Relaxed structures from a DFT study of a Ge dangling bond (backed by three Ge) near the interface of GeO2 on Ge(001)

They can include metastable forms and reference structures, such as a clean host or a free molecule. Learned potentials proposed many of the starting structures, and made any amorphous part.

A reaction's end (ClGe124H5O63), relaxed in HSE06:
193
Lattice="11.3532 0 0 0 11.3532 0 0.4811 -0.3806 28.5721" pbc="T T T"
O 8.163 2.039 0.003
H 4.302 9.344 0.081
O 4.987 4.894 0.152
O 5.803 0.586 0.548
O 8.582 8.255 0.823
O 3.155 2.85 0.86
H 11.152 5.448 1.03
Ge 7.202 1.365 1.326
Ge 2.028 7.44 1.331
Ge 9.764 9.491 1.353
Ge 1.977 1.662 1.467
Ge 4.274 4.052 1.534
Ge 3.849 9.188 1.517
Ge 10.184 4.385 1.553
Ge 7.453 7.132 1.668
Ge 0.187 8.403 2.688
Ge 3.042 11.192 2.744
Ge 8.588 11.197 2.677
Ge 0.173 2.759 2.766
Ge 5.906 2.793 2.836
Ge 2.938 5.643 2.781
Ge 5.728 8.364 2.871
Ge 8.734 5.613 3.044
Ge 10.059 1.274 4.101
Ge 4.483 1.269 4.178
Ge 1.54 4.202 4.211
Ge 1.508 9.888 4.174
Ge 7.173 9.865 4.192
Ge 7.249 4.175 4.323
Ge 4.389 6.919 4.296
Ge 10.207 7.058 4.29
Ge 3.01 2.733 5.547
Ge 8.695 2.696 5.61
Ge 2.947 8.429 5.594
Ge 8.663 8.466 5.586
Ge 0.093 11.263 5.606
Ge 5.802 5.549 5.723
Ge 0.189 5.589 5.699
Ge 5.841 11.262 5.675
Ge 1.554 1.341 6.975
Ge 10.088 4.144 7.036
Ge 7.259 7.029 7.019
Ge 4.384 9.829 7.025
Ge 7.272 1.315 7.069
Ge 4.382 4.107 7.079
Ge 1.593 7.011 7.088
Ge 10.049 9.854 7.061
Ge 2.957 -0.088 8.4
Ge 0.163 2.738 8.44
Ge 8.656 5.583 8.414
Ge 5.823 8.422 8.44
Ge 8.658 -0.095 8.507
Ge 5.83 2.712 8.473
Ge 2.991 5.564 8.493
Ge 11.477 8.414 8.46
Ge 7.255 4.173 9.838
Ge 1.565 9.847 9.836
Ge 4.367 1.3 9.853
Ge 10.106 1.334 9.882
Ge 1.551 4.142 9.899
Ge 4.435 6.991 9.876
Ge 10.051 6.978 9.868
Ge 7.214 9.83 9.898
Ge 2.995 8.437 11.245
Ge 5.751 -0.114 11.284
Ge 11.524 -0.106 11.271
Ge 2.977 2.71 11.305
Ge 8.696 2.799 11.257
Ge 5.841 5.55 11.276
Ge 11.459 5.557 11.29
Ge 8.629 8.387 11.296
Ge 7.187 1.394 12.566
Ge 1.562 7.011 12.617
Ge 1.565 1.28 12.741
Ge 4.405 4.153 12.695
Ge 7.232 6.936 12.728
Ge 10.096 9.822 12.652
Ge 10.084 4.158 12.779
Ge 4.351 9.83 12.757
Ge 8.598 -0.044 13.884
Ge 2.966 5.609 14.038
Ge 5.817 2.722 14.109
Ge 5.75 8.336 14.104
Ge 11.556 8.415 14.075
Ge 2.933 -0.134 14.246
Ge 11.53 2.702 14.16
Ge 8.666 5.585 14.207
Ge 7.292 9.808 15.27
Ge 10.002 1.222 15.403
Ge 1.673 4.161 15.494
Ge 10.18 7.028 15.534
Ge 4.458 1.272 15.583
Ge 7.178 4.16 15.566
Ge 4.238 7.019 15.588
Ge 1.501 9.763 15.707
O 10.076 4.15 16.339
Ge 9.145 8.959 16.578
Ge 10.861 10.765 16.742
Ge 8.896 2.905 16.759
Ge 11.339 5.296 16.816
Ge 5.824 10.973 16.778
Ge 3.345 3.036 16.896
Ge 5.59 5.469 16.871
Ge 2.824 8.296 17.247
O 4.5 4.23 17.53
Cl 7.116 0.681 18.161
O 6.315 6.468 18.151
O 8.399 8.723 18.172
O 2.573 2.399 18.35
H 11.469 5.272 18.323
O 10.866 0.116 18.384
O 1.933 7.201 18.422
Ge 4.529 9.648 18.395
O 9.076 2.728 18.495
O 3.902 11.054 19.257
O 10.578 7.306 19.399
O 1.076 9.496 19.496
O 6.77 4.026 19.553
O 5.443 8.742 19.61
Ge 6.29 7.226 19.727
Ge 0.889 7.781 19.723
Ge 9.162 8.319 19.677
Ge 8.325 3.299 19.937
Ge 11.159 10.641 19.878
Ge 2.596 2.934 20.005
O 3.787 4.187 20.237
O 1.006 3.587 20.286
O 7.875 7.463 20.457
O 9.763 9.754 20.477
O 9.56 4.341 20.606
Ge 5.448 4.43 20.666
Ge 4.012 0.235 20.903
O 5.536 6.153 20.893
O 0.474 0.388 21.009
O 2.97 1.614 21.071
O 8.034 2.009 21.07
O 5.645 0.686 21.318
Ge 11.032 3.821 21.394
O 1.228 7.414 21.397
O 3.559 10.252 21.912
Ge 6.591 1.945 22.05
O 5.834 3.523 22.103
O 10.685 2.469 22.416
O 11.427 5.064 22.494
Ge 11.424 0.914 22.614
O 5.717 8.422 22.59
Ge 0.508 6.683 22.826
O 10.295 -0.221 23.244
Ge 4.506 9.559 23.195
O 10.399 7.436 23.48
O 1.442 0.983 23.68
O 7.046 1.597 23.682
O 3.437 2.95 23.695
O 7.697 6.394 23.719
Ge 6.139 7.2 23.791
O 4.679 6.213 24.033
O 1.73 6.496 24.046
H 3.912 3.678 24.104
O 5.143 10.897 24.103
O 3.343 8.747 24.203
Ge 6.661 0.185 24.618
Ge 2.145 2.266 24.628
Ge 9.24 6.692 24.592
O 8.011 10.439 24.573
Ge 3.254 7.073 24.662
Ge 9.641 -0.301 24.862
O 0.936 3.484 24.898
O 10.04 5.255 25.174
O 6.098 8.278 25.176
H 9.68 1.017 25.611
O 10.455 9.752 25.67
Ge 11.256 4.315 26.007
O 8.76 7.629 25.996
O 2.82 1.558 26.069
O 6.499 0.705 26.277
O 3.148 6.819 26.386
Ge 7.14 8.034 26.534
O 1.693 10.24 26.481
O 10.395 3.04 26.847
O 0.495 7.763 27.028
Ge 11.557 9.471 26.96
Ge 2.696 0.163 27.087
O 0.93 5.121 27.179
O 6.439 6.629 27.28
O 4.25 10.778 27.388
Ge 1.771 6.645 27.48
O 6.945 9.478 27.492
Ge 5.981 10.959 27.52
O 8.088 4.328 27.703
Ge 9.354 3.238 28.248
O 1.843 0.622 28.535
Ge 6.947 5.433 28.452
O 10.86 9.949 28.491
